When the (11-20) Sc4ZnC2Bi surface in P-6m2 (5.0 Å thin film) is calculated with r2SCAN, the avg. NN distance rNN is 2.319 Å, the separation of the film's two opposite outermost atomic planes is 4.218 Å and the shortest interatomic contact is 2.111 Å.
When the (101) surface of Lu2MoO6 in I-42m (7.7 Å film) is calculated with HSE06, the avg. NN distance rNN is 1.928 Å, the separation of the film's two opposite outermost atomic planes is 6.590 Å and the shortest interatomic contact is 1.752 Å.
When the (10-10) ScPd2AgGa2 surface in P-3m1 (7.6 Å thin film) is calculated with r2SCAN, the avg. NN distance rNN is 2.556 Å, the separation of the film's two opposite outermost atomic planes is 6.373 Å and the shortest interatomic contact is 2.416 Å.
We ran r2SCAN on the (11-20) ordered Ga0.6Al0.4P0.4Sb0.6 surface in R3m (8.3 Å thin film) and found that its avg. NN distance rNN is 2.461 Å, its separation of the film's two opposite outermost atomic planes is 7.261 Å and its shortest interatomic contact is 2.319 Å.
We ran PBEsol on a (100) surface slab of hafnium digermanide (HfGe2) (ca. 8 Å thick, outermost germanium exchanged for lead) and found that its avg. NN distance rNN is 2.733 Å, its distance between the outermost atomic planes is 7.201 Å and its dNN between a substituted site and the rest of the film is 3.181 Å.
We ran rev-vdW-DF2 on an isolated sheet of 1T-platinum diselenide in P-3m1 (4 layers thick) and found that its avg. NN distance rNN is 2.533 Å.
We ran HSE06 on the (110) Cd2HgTe3 surface in Cmc21 (13.8 Å thin film) and found that its avg. NN distance rNN is 2.796 Å, its separation of the film's two opposite outermost atomic planes is 11.95 Å and its shortest interatomic contact is 2.747 Å.
When the (11-20) In3Te2 surface in R-3m (8.6 Å thin film) is calculated with PBEsol, the avg. NN distance rNN is 2.969 Å, the separation of the film's two opposite outermost atomic planes is 6.911 Å and the shortest interatomic contact is 2.921 Å.